Simulation summary

HfTi2AlN [Cmcm], (110) surface, 11.9 Å film | DFT (r2SCAN) | near-Fermi-level density of states (DOS, window half-width ≈ 0.2 eV): 0.755 states/eV per atom
Nb3Pd2 (1 0 1) [I4/mmm, tetragonal], 11.0-Å-thick slab | DFT (r2SCAN) | near-Fermi-level density of states (DOS, window half-width ≈ 0.2 eV): 0.921 states/eV per atom
Ba4AgGe [C2/c], (001) surface, 9.2 Å film | rev-vdW-DF2 | near-Fermi-level density of states (DOS, window half-width ≈ 0.2 eV): 1.033 states/eV per atom
Ga2Gd [P6/mmm, hexagonal] | PBEsol+SOC | near-Fermi-level density of states (DOS, window half-width ≈ 0.2 eV): 0.503 states/eV per atom | largest local magnetic moment (spin contribution): 6.799 μB | largest magnitude of the atomic orbital moment μL: 0.045 μB
TiAu4 [I4/m] | r²SCAN+SOC | near-Fermi-level density of states (DOS, window half-width ≈ 0.2 eV): 0.626 states/eV per atom
Nb2Ta6Ti (10-10) [P-3m1, trigonal], 8.0-Å-thick slab | rev-vdW-DF2 | near-Fermi-level density of states (DOS, window half-width ≈ 0.2 eV): 1.420 states/eV per atom
AlCoTiV, (110) slab, ca. 8 Å thick, outermost aluminum exchanged for zinc | DFT (r2SCAN) (remark: doubtful) | near-Fermi-level density of states (DOS, window half-width ≈ 0.2 eV): 0.559 states/eV per atom | spin polarisation in the vicinity of the Fermi level: 54.75 % | largest local magnetic moment (spin contribution): 1.870 μB
Ca2Pd3Sb (10-10) [P6_3/mmc, hexagonal], 9.7-Å-thick slab | DFT (LDA) (remark: doubtful) | near-Fermi-level density of states (DOS, window half-width ≈ 0.2 eV): 0.493 states/eV per atom
Mn2Se4Ti (0 1 0) [Cm, monoclinic], 8.7-Å-thick slab | HISS | near-Fermi-level density of states (DOS, window half-width ≈ 0.2 eV): 0.149 states/eV per atom | spin polarisation in the vicinity of the Fermi level: 100 % | largest local magnetic moment (spin contribution): 4.638 μB
C4NbTaTi2 (1 1 0) [P4mm, tetragonal], 6.6-Å-thick slab | hybrid DFT (HSE06) | near-Fermi-level density of states (DOS, window half-width ≈ 0.2 eV): 0.213 states/eV per atom
PuRh3 (1 1 1) [Pm-3m, cubic], 6.8-Å-thick slab | hybrid DFT (HSE06) | near-Fermi-level density of states (DOS, window half-width ≈ 0.2 eV): 0.932 states/eV per atom
LaRhScSi2 [I-4m2, tetragonal] | DFT (LDA) | near-Fermi-level density of states (DOS, window half-width ≈ 0.2 eV): 0.502 states/eV per atom